1. •N≡Ga3 dangling bond with an added Cl, near the interface of Si3N4 on polar-face Al0.25Ga0.75N, 1.0 Å inside Al0.25Ga0.75N from interface 2, Si3N4/Al0.25Ga0.75N on the (000-1) N face: HISS (remark: one site in one model; a metastable level in HSE06; a lower structure may be missing; the passivant doesn't stay bonded at the defect; the defect moves or rebonds away from this site; the same calculation in HSE06 missed its lab check) transition level above valence band of Al0.25Ga0.75N (-1/-2) 2.12 eV
2. near-interface N vacancy in Al2O3/Al0.25Ga0.75N(0001), 1.5 Å inside Al0.25Ga0.75N from interface 1, Al2O3/Al0.25Ga0.75N on the (0001) Ga face: HSE (remark: one site in one model; the defect moves or rebonds away from this site; a lower state of another sort isn't counted; this method missed its lab check) transition level above valence band of Al0.25Ga0.75N (+3/+1) 1.62 eV
3. an Al vacancy near the interface of SiO2 on the polar faces of Al0.25Ga0.75N, 3.9 Å into the Al0.25Ga0.75N from interface 2, the N face, (000-1), of Al0.25Ga0.75N against SiO2, at a site bonded to 4 N: r²SCAN (remark: one site in one model; not converged with the cell's size; the same calculation in HSE06 missed its lab check) transition level above valence band of Al0.25Ga0.75N (0/-2) 1.20 eV